Calculated properties

- I⁻ + BiI₂⁺ ion-pair channel of gas-phase BiI₃ under electron impact: B2GP-PLYP-D3(BJ)//ωB97X-D3(BJ) (remark: not checked against measurements) Eth (thermochemical, 0 K) 6.71 eV
- the gas-phase dissociative electron attachment e⁻ + Y(EtCp) → Y + EtCp⁻: r2SCAN-D4//ωB97X-D3(BJ) (remark: not checked against measurements; a ground state's spin is unsure; an atom's spin-orbit lowering may be too small) Eth (thermochemical, 0 K) 2.05 eV
- gas-phase ion-pair formation e⁻ + Ti(NH2)(NMe2)2 → Ti(NMe2)2⁺ + NH2⁻ + e⁻: PBE0-D3(BJ)//ωB97X-D3(BJ) (remark: not checked against measurements) Eth (thermochemical, 0 K) 9.17 eV
- gas-phase dissociative electron attachment e⁻ + Si(OMe)3(OPh) → Si(OMe)3⁻ + OPh: r2SCAN-D4//ωB97X-D3(BJ) (remark: not checked against measurements) Eth (thermochemical, 0 K) 3.03 eV
- gas-phase dissociative ionization e⁻ + Ru(EtCp)Et(CO)2 → Ru(EtCp)Et(CO)⁺ + CO + 2 e⁻: B2GP-PLYP-D3(BJ)//ωB97X-D3(BJ) (remark: not checked against measurements) Eth (thermochemical, 0 K) 8.69 eV
- the gas-phase ion-pair formation e⁻ + GeCl3(NSi2H6) → GeCl2(NSi2H6)⁺ + Cl⁻ + e⁻: ωB97M-V//ωB97X-D3(BJ) (remark: not checked against measurements) Eth (thermochemical, 0 K) 7.85 eV
- the gas-phase ion-pair formation e⁻ + Hf(NMe2)3(NEtMe) → Hf(NMe2)2(NEtMe)⁺ + NMe2⁻ + e⁻: PBE0-D3(BJ)//ωB97X-D3(BJ) (remark: not checked against measurements) Eth (thermochemical, 0 K) 8.77 eV
- electron-attachment-induced dissociation of gaseous CS into C⁻ and a neutral sulfur atom: r2SCAN-D4//ωB97X-D3(BJ) (remark: not checked against measurements) Eth (thermochemical, 0 K) 5.74 eV
- gas-phase dissociative electron attachment e⁻ + TaCl3(OtBu) → TaCl2(OtBu) + Cl⁻: PBE0-D3(BJ)//ωB97X-D3(BJ) (remark: not checked against measurements) Eth (thermochemical, 0 K) 0.85 eV
- gas-phase dissociative electron attachment e⁻ + MoO(NMe2)2 → Mo(NMe2)2⁻ + O: r2SCAN-D4//ωB97X-D3(BJ) (remark: not checked against measurements) Eth (thermochemical, 0 K) 6.53 eV
- gas-phase dissociative ionization e⁻ + SiMeCl2 → SiMeCl + Cl⁺ + 2 e⁻: PBE0-D3(BJ)//ωB97X-D3(BJ) (remark: not checked against measurements) Eth (thermochemical, 0 K) 16.50 eV
- NH₂⁺ + Sb(NH₂) + 2e⁻ fragmentation channel of gas-phase Sb(NH₂)₂ under electron impact: CCSD(T)//ωB97X-D3(BJ) (remark: not checked against measurements; a ground state's spin is unsure) Eth (thermochemical, 0 K) 13.71 eV